First-principles data

Formula & Space group & Case & Method & Remark & Result \\
\hline
α-aluminum oxide & R$\bar{3}$c, no. 167 & Rh-on-Al substitution ($\mathrm{Rh_{Al}}$), neutral, 1e20 defects/cm³ & HSE06 (partly with r²SCAN force constants) + T-matrix and Boltzmann transport & the same calculation in r2SCAN missed its lab check & average rate of phonon scattering by defects at 2 THz 0.83 ns⁻¹; average rate of phonon scattering by defects at 3 THz 4.9 ns⁻¹; average rate of phonon scattering by defects at 4 THz 20 ns⁻¹; average rate of phonon scattering by defects at 6 THz 130 ns⁻¹; average rate of phonon scattering by defects at 8 THz 100 ns⁻¹; average rate of phonon scattering by defects at 12 THz 92 ns⁻¹ \\
zinc-blende indium(III) arsenide & - & Sn-on-In substitution ($\mathrm{Sn_{In}}$), charge +1, no free-carrier scattering, 1e20 defects/cm³ & HSE06 (partly with r²SCAN force constants) + T-matrix and Boltzmann transport & the same calculation in r2SCAN missed its lab check on dopants that give free carriers; the defect's scattering is probably a little low & average rate of phonon scattering by defects at 0.5 THz 0.0047 ns⁻¹; average rate of phonon scattering by defects at 1 THz 0.13 ns⁻¹; average rate of phonon scattering by defects at 1.5 THz 4.3 ns⁻¹; average rate of phonon scattering by defects at 2 THz 12 ns⁻¹ \\